First-principles data

According to PBE, Li<sub>2</sub>V<sub>5</sub>F<sub>12</sub> [P2] has a formation enthalpy of -2.54 eV/atom. At the PBE level, BaTm<sub>2</sub>O<sub>4</sub> [Cmcm] shows a formation enthalpy of -3.30 eV/atom. At the r²SCAN level, Nb<sub>4</sub>FeSi [P4/mcc] shows a formation enthalpy of -0.26 eV/atom. According to r²SCAN+U, NiFe<sub>2</sub>O<sub>4</sub> [P-1] has a formation enthalpy of -1.56 eV/atom. Experimentally, NiFe2O4 (trevorite, Fd-3m) has a formation enthalpy of -258.1 kcal/mol. At the r²SCAN level, Li<sub>2</sub>YBO<sub>4</sub> [I-42m] shows a formation enthalpy of -2.84 eV/atom. According to r²SCAN, KNb5O8 [P4/m] has a formation enthalpy of -2.56 eV/atom. At the r²SCAN level, RbAlF<sub>4</sub> [P-62m] shows a formation enthalpy of -3.65 eV/atom. According to r²SCAN, Ba<sub>2</sub>CuPdO<sub>4</sub> [C2/m] has a formation enthalpy of -1.81 eV/atom. According to r²SCAN+U, LiNi<sub>4</sub>O<sub>5</sub> [I4/m] has a formation enthalpy of -1.32 eV/atom. At the PBE level, ringwoodite (Mg<sub>2</sub>SiO<sub>4</sub>) shows a formation enthalpy of -2.73 eV/atom. Experiment gives Mg2SiO4 (Fd-3m) a formation enthalpy of -513.3 kcal/mol (spinel, 298 K). According to r²SCAN+rVV10, SrBe2N2 [I4/mcm] has a formation enthalpy of -1.27 eV/atom. According to r²SCAN, K<sub>3</sub>Co<sub>5</sub>S<sub>9</sub> [Cm] has a formation enthalpy of -0.64 eV/atom. At the r²SCAN level, TlCuF<sub>3</sub> [Pm-3m] shows a formation enthalpy of -1.87 eV/atom. At the r²SCAN+D4 level, Li<sub>2</sub>Te [P6<sub>3</sub>/mmc] shows a formation enthalpy of -1.08 eV/atom. Measurements on Li2Te (Fm-3m) find a formation enthalpy of -355.64 kJ/mol (298.15 K). At the PBE level, double perovskite Ba2CoWO6 shows a formation enthalpy of -2.30 eV/atom. At the r²SCAN+rVV10 level, SiCl<sub>2</sub>F<sub>2</sub> [Fdd2] shows a formation enthalpy of -2.43 eV/atom.